Simulation summary

We ran SCAN on Sr2PtCuP2 [Amm2] (remark: doubtful) and found that its density of states within about 0.4 eV of the Fermi energy is 0.277 states/eV per atom.